Calculated properties

iridium(IV) sulfide (space group P3̄m1, no. 164), (0001) surface by optB86b-vdW => surface energy 0.29 J m-2
Hf6ON2 (space group P-31m), (0001) surface by r2SCAN => surface energy 2.08 J m-2
Pd₄CaBaSi₄ (space group C2, no. 5), (111̄) surface by r2SCAN => surface energy 0.87 J m-2
Fe6Ga (space group R-3m), (21-37) surface by r2SCAN => surface energy 2.40 J m-2
Pb₃NiLa (space group Cmmm, no. 65), (131) surface, non-spin-polarized by r2SCAN => surface energy 0.60 J m-2
MoO3 (space group Pnma), (101) surface by r2SCAN+U => surface energy 0.21 J m-2
AlCsAs₂S₅ (space group P1, no. 1), (11̄1) surface by r2SCAN => surface energy 0.39 J m-2
LiZnGeO₅B (space group Pbam, no. 55), (201) surface by r2SCAN => surface energy 0.86 J m-2
CdHf (space group P3̄m1, no. 164), (0001) surface by r2SCAN => surface energy 1.04 J m-2
Ga₄Co₅As₂ (space group R3̄m, no. 166), (0001) surface by r2SCAN => surface energy 0.06 J m-2
ε-NiIn (space group P6/mmm), (20-21) surface, no spin by r2SCAN => surface energy 1.33 J m-2
Au₄PtBa (space group P6̄m2, no. 187), (112̄1) surface by r2SCAN => surface energy 0.89 J m-2
Fe₁₄Ca₄O₂₅ (space group R32, no. 155), (112̄0) surface by r2SCAN+U (remark: may be polar) => surface energy 1.23 J m-2
Zn₈I₂O₁₅ (space group P3̄1m, no. 162), (101̄0) surface by r2SCAN => surface energy 0.69 J m-2
Pd₉La₈Se₁₂ (space group I4̄2d, no. 122), (001) surface by r2SCAN => surface energy 0.54 J m-2
Ti₂Hf (space group P6/mmm, no. 191), (112̄0) surface by r2SCAN => surface energy 2.09 J m-2